Relaxed structures from a DFT study of interstitial O near the interface of amorphous ZrO2 on amorphous Al2O3

They can include metastable forms and reference structures, such as a clean host or a free molecule. Learned potentials proposed many of the starting structures, and made any amorphous part.

A periodic cell (Al52O159Zr40, charge +2), relaxed in HSE06:
251
Lattice="11 0 0 0 11 0 0 0 23.5601" pbc="T T T"
O 0.738 4.47 0.116
Zr 0.029 6.49 0.194
Zr 1.145 9.435 0.276
Zr 4.632 2.191 0.42
O 2.333 0.101 0.513
O 9.631 3.022 0.503
O 3.88 5.328 0.5
O 6.978 7.164 0.483
Zr 8.11 1.763 0.771
O 9.846 8.068 1.025
Zr 7.932 8.822 1.008
Zr 4.415 9.972 1.046
O 1.344 7.635 1.44
O 8.496 10.89 1.377
O 4.306 7.696 1.459
O 0.88 1.884 1.627
O 7.445 4.924 1.55
O 6.227 9.735 1.749
Zr 5.4 5.677 1.915
O 4.309 0.984 1.992
O 5.004 3.579 2.045
Zr 0.006 3.725 2.148
O 10.202 5.653 2.063
O 0.577 9.949 2.218
O 6.942 1.586 2.567
Zr 2.02 0.546 2.743
O 3.186 9.767 2.693
Zr 10.657 8.209 2.905
O 1.636 4.234 3.072
O 8.477 8.948 3.078
Zr 8.386 5.316 3.302
Zr 2.994 7.818 3.257
Zr 7.431 10.745 3.324
O 3.94 6.031 3.379
O 6.717 6.641 3.354
Zr 5.174 2.268 3.599
O 9.535 3.539 3.596
O 1.198 7.1 3.915
O 3.252 1.558 4.105
O 7.037 3.947 4.206
O 8.99 0.664 4.27
O 9.456 6.955 4.294
O 6.108 9.608 4.449
O 0.97 0.692 4.486
Zr 2.757 4.77 4.574
O 4.497 3.794 4.734
Zr 7.509 7.92 4.84
O 10.956 9.053 4.821
Zr 8.351 2.493 5.04
O 6.449 1.542 5.218
O 3.484 8.25 5.185
Zr 10.369 10.816 5.55
O 1.775 3.33 5.716
Zr 0.144 7.159 5.725
O 8.567 9.497 5.747
O 7.571 6.029 5.762
Zr 2.328 1.358 5.966
Zr 5.968 4.666 5.964
O 1.722 5.837 6.042
Zr 4.831 9.441 6.095
O 4.161 0.395 6.288
O 10.02 1.929 6.301
O 4.27 5.806 6.422
O 10.275 5.464 6.508
O 6.472 8.287 6.593
O 7.794 3.56 6.697
O 1.308 10.846 6.832
O 4.951 3.223 7.205
Zr 0.741 4.161 7.268
O 1.059 8.042 7.328
Zr 2.982 6.874 7.424
Zr 5.78 1.347 7.463
Zr 8.497 5.378 7.592
Zr 7.872 9.505 7.638
O 9.945 10.427 7.603
O 7.795 0.764 7.676
O 3.733 8.703 7.905
O 5.828 10.281 7.893
O 1.542 2.359 8.008
O 6.441 5.296 8.009
O 8.927 7.576 7.992
Zr 9.548 1.589 8.269
O 10.004 3.776 8.424
Zr 0.719 9.797 8.426
O 1.653 5.532 8.53
O 3.969 0.949 8.905
Zr 5.167 4.172 8.988
O 6.142 2.401 9.271
O 4.01 6.118 9.421
Zr 4.312 9.977 9.451
O 10.986 0.7 9.563
O 8.56 5.63 9.63
O 8.511 9.541 9.676
Zr 2.188 1.612 9.79
O 3.288 3.531 9.81
O 2.164 10.438 9.79
Zr 9.398 7.512 10.027
O 8.964 2.198 10.131
O 0.259 8.515 10.085
O 5.868 8.499 10.09
Zr 2.287 5.107 10.392
O 0.808 3.782 10.629
Zr 9.572 4.123 10.621
O 5.794 10.977 10.589
Zr 4.733 7.168 11.022
O 3.423 8.685 11.014
O 5.55 4.09 11.084
O 10.508 6.103 11.133
Zr 5.484 1.875 11.155
Zr 7.286 9.759 11.186
Zr 10.104 0.965 11.491
O 3.617 1.498 11.565
O 8.38 7.996 11.731
Zr 1.458 9.084 11.702
O 1.188 1.502 11.794
O 8.114 0.456 12.009
O 3.139 6.091 12.015
O 8.234 4.447 12.157
O 6.261 6.53 12.226
O 10.136 2.828 12.278
Al 6.532 4.757 12.326
O 10.859 10.165 12.3
Al 0.821 3.287 12.368
O 5.549 9.17 12.761
Al 10.748 6.327 12.868
Al 2.569 1.354 13.034
O 6.272 2.118 13.006
O 1.08 7.537 12.965
O 4.863 10.305 13.076
O 0.643 4.879 13.225
Al 7.602 7.259 13.199
O 6.913 9.25 13.319
O 2.102 10.455 13.3
O 2.203 3.098 13.446
Al 8.001 1.404 13.598
O 9.113 6.32 13.707
Al 2.746 6.603 13.759
O 9.763 0.789 13.865
O 6.657 4.676 14.077
Al 0.273 10.726 14.06
Al 8.432 4.572 14.185
O 3.488 8.175 14.151
O 3.773 1.095 14.366
Al 3.54 9.986 14.397
Al 5.447 1.607 14.542
O 8.622 2.847 14.491
O 4.4 5.895 14.56
O 6.921 0.571 14.809
Al 1.521 4.131 14.836
O 0.947 1.241 14.895
O 6.801 7.32 14.893
Al 10.24 2.149 15.074
Al 6.796 9.855 15.111
O 1.965 5.865 15.228
Al 4.874 7.552 15.179
Al 5.431 4.713 15.333
O 10.806 9.68 15.397
O 10.819 3.857 15.466
O 5.165 9.424 15.532
O 5.253 2.974 15.62
O 8.242 9.212 15.824
Al 2.422 1.282 16.005
O 8.441 5.237 15.986
O 2.894 10.493 15.968
O 2.398 3.192 16.095
Al 8.216 7.317 16.099
O 9.994 7.11 16.361
O 9.687 1.231 16.491
Al 9.376 10.435 16.54
Al 10.242 5.201 16.618
Al 0.085 8.472 16.681
O 4.32 7.323 16.848
Al 2.265 6.247 16.985
O 5.172 0.738 17.089
O 5.889 4.984 17.073
Al 4.281 10.223 17.136
Al 5.493 2.39 17.312
O 1.629 7.909 17.363
O 7.233 2.842 17.548
Al 7.644 4.653 17.517
O 0.707 5.52 17.541
Al 8.527 1.672 17.723
O 7.379 7.193 17.679
O 2.52 1.482 17.791
O 10.357 9.69 17.819
O 8.003 10.994 17.758
Al 2.52 3.318 17.885
O 3.179 5.133 18.029
Al 5.623 7.62 17.988
O 9.568 4.35 18.092
O 5.567 9.366 18.186
O 3.006 10.029 18.438
O 4.407 3.132 18.546
Al 4.877 4.969 18.596
Al 2.12 8.639 18.901
Al 6.951 10.192 18.893
O 1.151 3.516 19.07
Al 0.156 5.031 19.216
O 9.134 2.03 19.304
O 7.625 5.113 19.259
O 5.299 6.572 19.338
Al 2.653 0.514 19.367
Al 8.047 6.939 19.441
Al 10.689 10.364 19.423
O 0.841 0.633 19.684
O 9.771 6.803 19.666
O 7.726 8.828 19.685
Al 8.812 3.81 19.762
O 0.663 8.966 19.865
O 6.679 0.409 20.228
O 1.121 6.189 20.24
O 3.018 7.896 20.202
Al 0.959 2.305 20.345
O 2.722 2.002 20.386
O 5.314 4.401 20.4
Al 3.947 3.203 20.551
Al 0.016 7.522 20.63
O 9.435 10.768 20.568
Al 8.248 1.253 20.684
O 10.27 4.165 20.721
O 3.707 10.646 20.767
O 7.812 3 21.019
Al 2.694 6.286 21.04
Al 5.76 6.033 21.098
O 7.281 6.949 21.146
Al 3.952 8.908 21.34
Al 5.25 0.274 21.421
O 2.969 4.509 21.363
Al 7.232 8.677 21.365
O 5.025 2.199 21.585
O 5.653 9.358 21.63
Al 6.353 3.417 21.804
O 4.385 6.91 21.889
O 0.454 2.364 22.077
O 0.106 8.03 22.347
Al 9.481 10.598 22.318
O 8.423 0.985 22.469
Al 10.35 3.806 22.538
O 6.415 5.023 22.506
O 8.349 9.265 22.589
O 2.037 6.362 22.773
O 9.41 5.452 22.927
O 0.037 10.898 23.038
Al 2.516 4.514 23.129
O 3.166 8.863 23.05
O 5.084 0.308 23.22
O 2.774 2.74 23.441
Al 1.282 1.5 23.453
O 6.55 2.673 23.487
Al 7.731 5.663 23.471
Al 3.554 7.051 23.511

A periodic cell (Al104O317Zr80, charge +2), relaxed in HSE06:
501
Lattice="11 11 0 -11 11 0 0 0 23.5601" pbc="T T T"
O 0.722 4.512 0.125
O 0.734 15.499 0.128
Zr 0.02 6.536 0.195
Zr 0.008 17.518 0.215
Zr 1.116 9.466 0.318
Zr 1.143 20.48 0.287
Zr -6.371 13.23 0.429
Zr 4.643 13.222 0.439
O -1.389 3.068 0.516
O 3.854 5.375 0.517
O -4.008 7.186 0.508
O 6.938 7.203 0.481
O 2.319 11.118 0.534
O -8.681 11.154 0.491
O -1.364 14.04 0.522
O 3.879 16.354 0.497
Zr -2.882 12.781 0.786
Zr 8.099 12.774 0.759
O -1.114 8.158 1.009
Zr -3.059 8.852 1.005
Zr -6.577 10.002 1.035
Zr 7.901 8.871 1.061
Zr 4.399 10.002 1.068
O -1.208 19.051 1.066
O 8.497 10.908 1.347
O -2.497 10.907 1.379
O 1.312 18.672 1.438
O 1.357 7.641 1.452
O -6.689 7.715 1.457
O 4.297 7.739 1.469
O 0.868 1.933 1.633
O -3.573 4.943 1.578
O 0.887 12.914 1.649
O -3.557 15.97 1.561
O -4.771 9.757 1.753
O 6.203 9.791 1.786
Zr -5.614 5.712 1.941
Zr 5.404 5.73 1.91
O -6.683 12.015 1.985
O 4.264 12.022 2.001
O -5.993 14.61 2.033
O -0.812 5.729 2.079
O 4.985 14.623 2.053
O -0.802 16.657 2.077
Zr -0.015 3.778 2.153
Zr 0.014 14.754 2.182
O 0.555 20.991 2.213
O 0.581 9.955 2.253
O 6.869 12.6 2.438
O -7.85 9.799 2.622
O -4.047 12.599 2.582
O 3.185 9.794 2.722
Zr -8.986 11.588 2.743
Zr 2.03 11.575 2.77
Zr -0.357 8.193 2.929
Zr -0.354 19.245 2.923
O 1.63 4.275 3.05
O -2.526 8.949 3.08
O 8.45 9.015 3.105
O 1.631 15.281 3.111
Zr -2.661 5.338 3.349
Zr 2.979 7.845 3.28
Zr -3.57 10.75 3.341
Zr -2.621 16.345 3.331
O -4.294 17.685 3.341
Zr 3 18.86 3.254
O 3.939 6.067 3.383
O -4.3 6.67 3.375
Zr 7.384 10.836 3.399
O 3.941 17.06 3.4
O -1.474 3.588 3.609
Zr -5.815 13.303 3.598
Zr 5.178 13.304 3.6
O -1.471 14.561 3.616
O 1.19 7.096 3.94
O 1.208 18.141 3.921
O -7.715 12.546 4.116
O 3.264 12.575 4.128
O 9.053 11.724 4.177
O -3.985 14.95 4.191
O 7.001 14.945 4.227
O -1.566 6.965 4.326
O -2.012 11.662 4.286
O -1.542 17.994 4.282
O 6.061 9.592 4.447
O -4.861 9.635 4.493
O -10.032 11.731 4.461
O 0.98 11.71 4.508
Zr 2.737 4.806 4.569
Zr 2.764 15.816 4.62
O -6.522 14.826 4.718
Zr 7.504 7.966 4.823
O -0.041 9.052 4.821
O 4.489 14.806 4.788
O -0.059 20.069 4.847
Zr -3.499 7.945 4.884
O 6.556 12.392 4.956
Zr -2.647 13.501 5.045
Zr 8.354 13.508 5.027
O -7.473 8.392 5.09
O 3.46 8.262 5.21
O -4.557 12.56 5.227
Zr 10.36 10.856 5.531
Zr -0.618 10.816 5.56
O 1.751 3.34 5.665
O 8.51 9.606 5.709
O 1.796 14.345 5.713
O -3.413 17.033 5.698
Zr 0.185 18.182 5.747
O -3.465 6.029 5.78
Zr 0.109 7.155 5.76
O -2.405 9.487 5.768
Zr -5.039 15.702 5.94
Zr -8.671 12.37 5.971
Zr 2.347 12.373 5.994
O 1.695 5.839 6.053
Zr 4.822 9.454 6.108
Zr 5.917 15.695 6.055
O 1.758 16.884 6.079
Zr -6.172 9.449 6.168
O -0.996 1.919 6.303
O 4.191 11.418 6.297
O -0.968 12.949 6.288
O 4.239 5.811 6.432
O -6.837 11.41 6.36
O -0.744 5.411 6.482
O -0.711 16.497 6.5
O 4.264 16.867 6.516
O -4.513 8.316 6.642
O 6.47 8.29 6.58
O -3.204 3.535 6.692
O -3.205 14.589 6.68
O 1.341 10.832 6.836
O -9.723 10.864 6.78
Zr 0.731 4.141 7.242
O -6.03 14.251 7.179
O 1.033 8.049 7.336
O 4.972 14.189 7.27
Zr 0.751 15.16 7.265
Zr 2.946 6.886 7.436
O 1.092 19.05 7.36
Zr -5.19 12.383 7.455
Zr -2.515 5.353 7.6
Zr 7.851 9.524 7.623
O -1.032 10.442 7.605
O 9.925 10.447 7.597
Zr -2.493 16.403 7.57
Zr -3.102 9.53 7.673
O -3.174 11.794 7.655
O 7.742 11.77 7.696
Zr 5.714 12.313 7.658
Zr 2.955 17.866 7.659
O 1.616 2.345 7.942
O -2.039 7.527 7.949
O 3.682 8.713 7.922
O 5.798 10.23 7.938
O -7.211 8.719 7.952
O -5.123 10.33 7.969
O 1.544 13.341 7.995
O -4.563 16.36 7.96
O -2.105 18.603 7.957
O -4.541 5.222 8.062
Zr -1.48 1.568 8.276
Zr -1.427 12.621 8.264
O -0.962 3.719 8.438
O -0.989 14.791 8.405
Zr 0.722 20.822 8.42
O 1.576 5.545 8.522
Zr 0.747 9.831 8.451
O 1.678 16.423 8.514
O 3.934 11.908 8.894
Zr -5.857 15.247 8.943
O -6.918 12.032 9.005
Zr 5.135 15.144 9.112
O -4.794 13.49 9.232
O 3.952 6.15 9.397
O 6.11 13.333 9.386
O 0.01 0.738 9.547
Zr 4.271 9.922 9.508
Zr -6.646 10.055 9.527
O -0.005 11.703 9.546
O 4.161 17.023 9.488
O -2.376 5.586 9.628
O -2.425 16.637 9.603
O 3.279 3.614 9.707
O -2.46 9.476 9.662
O 8.418 9.568 9.659
O -8.798 10.444 9.736
Zr -8.824 12.675 9.794
Zr 2.254 12.707 9.811
O 3.235 14.574 9.843
O 2.16 10.427 9.868
Zr -1.544 7.464 9.981
Zr -1.644 18.562 10.017
O 0.051 19.703 10.028
O -2.043 2.151 10.149
O 0.304 8.482 10.079
O 5.824 8.455 10.126
O -2.011 13.236 10.113
O -5.17 8.558 10.184
O 2.306 18.393 10.265
Zr 2.2 5.128 10.377
Zr 2.243 16.335 10.486
O 0.922 3.604 10.623
Zr -1.419 4.05 10.635
O 5.725 10.944 10.615
Zr -1.405 15.158 10.622
O 0.764 14.923 10.679
O -5.2 11.001 10.788
Zr 4.721 7.093 11.047
Zr -5.52 12.931 11.037
O -5.456 15.196 11.029
O -0.34 5.978 11.084
Zr -6.489 7.317 11.084
O 3.414 8.624 11.057
Zr -3.691 9.7 11.244
Zr 7.231 9.755 11.189
O 5.57 14.975 11.176
O -0.528 17.21 11.169
Zr 5.556 12.841 11.336
O -7.349 9.14 11.407
Zr -0.88 0.88 11.518
Zr -0.855 11.967 11.454
O -7.421 12.673 11.463
O -2.543 7.883 11.642
O 3.662 12.515 11.61
Zr 1.543 19.944 11.554
Zr 1.456 9.068 11.701
O -2.68 19.002 11.72
O 1.211 1.392 11.813
O 1.225 12.557 11.77
O 3.121 6.042 12.019
O -2.794 11.435 11.968
O 8.062 11.463 12.011
O -2.785 4.425 12.12
O -4.82 6.591 12.185
O -2.742 15.501 12.191
O 3.268 16.979 12.21
O -0.811 2.785 12.28
Al -4.484 4.857 12.299
O 6.239 6.498 12.282
O -0.117 10.172 12.287
O -0.873 13.819 12.263
Al -4.464 15.712 12.342
O -0.098 21.104 12.291
Al 0.898 3.159 12.387
Al 0.804 14.331 12.371
Al -0.229 6.239 12.843
O 5.518 9.145 12.798
Al -8.319 12.207 12.94
O -4.609 13.235 12.866
Al -0.249 17.381 12.905
O 1.073 7.484 12.974
O 1.146 18.522 13.009
Al -3.454 7.367 13.143
O 4.834 10.285 13.105
Al 2.581 12.397 13.051
O 0.762 4.8 13.2
O -4.024 9.13 13.188
O 6.245 13.009 13.197
Al -3.417 18.264 13.197
O 6.894 9.241 13.325
O 2.102 10.452 13.302
O 0.559 15.887 13.276
O -8.918 10.467 13.42
Al -2.897 12.423 13.518
O 2.172 14.129 13.466
O 2.214 2.886 13.57
Al 7.963 12.354 13.642
O -1.878 6.284 13.665
Al 2.686 6.567 13.75
O -6.775 11.654 13.784
O 9.757 11.753 13.845
O -1.903 17.378 13.753
Al 2.793 17.637 13.824
O -1.184 11.809 13.859
O -4.354 4.715 14.047
O -7.43 8.247 14.133
Al 0.292 10.733 14.056
O -4.354 15.629 14.108
Al 0.284 21.677 14.052
Al -2.591 4.576 14.159
O 3.463 8.122 14.171
Al -2.561 15.583 14.177
Al -5.42 12.587 14.337
Al 3.503 9.94 14.399
Al -7.428 10.05 14.437
O 3.737 12.118 14.42
O -2.394 2.839 14.468
O -2.344 13.859 14.485
O 4.367 5.825 14.588
O -4.013 11.54 14.661
O 4.408 16.955 14.654
Al -4.143 9.767 14.836
Al 5.439 12.486 14.792
Al 1.508 4.082 14.854
O -4.207 7.346 14.917
O 6.773 7.333 14.906
O 6.99 11.473 14.903
O 0.967 12.247 14.906
Al 1.512 15.154 14.85
O 0.818 1.199 15.07
Al -0.812 2.132 15.071
Al 6.8 9.754 15.128
Al -0.732 13.155 15.084
O 1.937 5.828 15.248
Al 4.853 7.493 15.188
Al -6.081 7.612 15.192
Al -5.617 15.606 15.319
Al 5.452 15.749 15.33
O 1.961 16.886 15.254
O -5.806 9.54 15.441
O -0.197 9.683 15.382
O -0.207 20.657 15.416
O -0.203 3.851 15.46
O 5.141 9.398 15.537
O -0.17 14.857 15.521
O -5.811 13.809 15.565
O 5.27 14.029 15.637
O -2.777 9.232 15.816
O 8.247 9.159 15.876
O -2.574 5.226 15.982
O 2.862 10.461 15.965
O -7.926 10.836 15.961
Al 2.456 12.289 15.982
O -2.567 16.242 15.995
Al -2.791 7.364 16.094
O 2.4 14.212 16.106
Al -2.787 18.275 16.098
O 2.345 3.189 16.183
Al -8.855 12.342 16.23
O -1.018 7.116 16.357
O -1.013 18.091 16.404
Al -1.655 10.445 16.532
Al 9.343 10.436 16.549
O -1.298 12.239 16.492
O 9.61 12.235 16.494
Al -0.785 5.202 16.609
Al -0.75 16.203 16.643
Al 0.071 8.486 16.666
Al 0.052 19.468 16.708
O -6.692 7.401 16.847
O 5.126 11.817 16.816
O 4.336 7.309 16.869
Al 2.215 6.244 16.996
Al 2.269 17.263 17
Al 4.276 10.24 17.086
O -5.16 15.884 17.055
O 5.883 16.011 17.096
Al -6.664 10.318 17.197
Al -5.503 13.403 17.338
Al 5.476 13.449 17.31
O 1.616 7.917 17.358
O 1.622 18.934 17.359
Al -3.365 4.692 17.533
O -5.693 11.729 17.537
O -3.752 13.853 17.514
Al -3.375 15.655 17.511
O 0.671 5.518 17.557
O 7.21 13.858 17.598
O 0.715 16.539 17.568
O -3.62 7.194 17.678
Al -2.455 12.689 17.719
O -3.646 18.165 17.68
O -0.65 9.699 17.804
O -2.968 11.02 17.768
O 7.978 10.995 17.797
O 2.556 12.485 17.786
Al 8.494 12.674 17.75
O -0.653 20.719 17.835
O -8.579 12.54 17.939
Al 2.516 14.325 17.886
Al 2.499 3.38 17.975
Al -5.379 7.618 17.984
Al 5.622 7.665 18
O 3.182 16.148 18.046
O -1.461 4.368 18.105
O 3.146 5.178 18.072
O -1.425 15.369 18.116
O -5.468 9.342 18.189
O 5.573 9.429 18.158
O 3.033 10.046 18.433
O -8.041 10.075 18.408
Al 4.857 4.997 18.604
O 4.404 14.134 18.565
O -6.635 14.169 18.555
Al 4.875 15.982 18.617
Al -4.132 10.288 18.835
Al 2.125 8.662 18.886
Al 6.958 10.184 18.939
Al 2.115 19.663 18.898
O 1.123 3.562 19.143
O 1.152 14.52 19.076
Al 0.106 5.072 19.244
Al 0.16 16.034 19.231
O -1.857 2.036 19.316
O -3.39 5.149 19.281
O -5.714 6.589 19.342
O 5.308 6.599 19.344
O -1.871 13.052 19.31
O -3.394 16.106 19.252
Al -2.961 6.995 19.434
Al -0.327 10.384 19.404
Al -8.354 11.517 19.448
Al 2.644 11.526 19.367
Al -2.983 17.924 19.458
Al -0.326 21.371 19.452
O -3.314 8.902 19.639
O -1.235 6.845 19.658
O 7.674 8.795 19.71
O 0.832 11.653 19.665
O -1.258 17.822 19.693
Al -2.219 3.825 19.768
O 0.668 8.998 19.849
O -10.173 11.628 19.774
Al -2.189 14.825 19.769
O 0.654 19.968 19.867
O 1.1 6.22 20.25
O 3.012 7.917 20.197
O 6.653 11.422 20.231
O 3.012 18.919 20.198
O -4.32 11.43 20.262
O 1.105 17.206 20.254
Al 0.949 2.317 20.384
O 2.71 13.012 20.392
Al 0.949 13.316 20.357
O -5.7 15.427 20.404
O 5.288 15.428 20.416
O -8.291 13.021 20.46
Al 0.009 7.565 20.627
O 9.392 10.748 20.572
O -1.553 10.792 20.576
Al -7.065 14.23 20.581
Al 3.925 14.221 20.57
Al -0.005 18.534 20.648
O -0.787 4.214 20.746
Al -2.751 12.269 20.691
Al 8.23 12.262 20.682
O -0.73 15.176 20.733
O -7.292 10.654 20.765
O 3.692 10.663 20.774
Al 2.674 6.316 21.047
O -3.191 14.022 21.026
O 7.764 13.999 20.985
Al 2.682 17.308 21.048
Al 5.73 6.045 21.125
Al -5.227 6.071 21.091
O -3.73 7.02 21.124
O -3.731 17.928 21.179
Al -3.771 8.752 21.324
Al -7.045 8.911 21.349
O 2.961 4.545 21.377
Al 7.207 8.657 21.409
Al 3.93 8.926 21.357
Al -5.75 11.296 21.43
Al 5.232 11.294 21.437
O 2.947 15.529 21.372
O -5.358 9.389 21.649
O 5.635 9.371 21.635
O -5.977 13.228 21.597
O 5.009 13.218 21.588
Al -4.642 14.431 21.824
Al 6.335 14.448 21.799
O -6.618 6.939 21.886
O 4.362 6.94 21.901
O 0.429 2.407 22.1
O 0.456 13.384 22.091
O 0.094 8.066 22.338
Al -1.515 10.623 22.325
Al 9.449 10.6 22.335
O 0.076 19.051 22.362
O -4.557 5.064 22.484
O -2.563 12.017 22.476
O 8.412 12.006 22.453
O -4.62 16.034 22.537
Al -0.672 3.851 22.557
O -2.663 9.301 22.579
O 8.321 9.271 22.614
Al -0.653 14.827 22.559
O 2.017 6.397 22.773
O 2.033 17.394 22.779
O -1.601 5.495 22.95
O -1.607 16.469 22.936
O 0.015 21.909 23.03
Al 2.503 4.556 23.147
O -7.835 8.889 23.052
O 3.144 8.891 23.059
O 0.031 10.932 23.058
Al 2.509 15.539 23.142
O -5.922 11.342 23.219
O 5.078 11.333 23.233
Al 1.278 1.554 23.465
O 2.767 2.786 23.451
Al -3.275 5.678 23.507
Al 3.523 7.093 23.531
Al 1.284 12.526 23.476
O -4.442 13.682 23.497
O 6.545 13.717 23.468
O 2.778 13.764 23.452
Al -3.288 16.707 23.477
Al 3.553 18.075 23.512
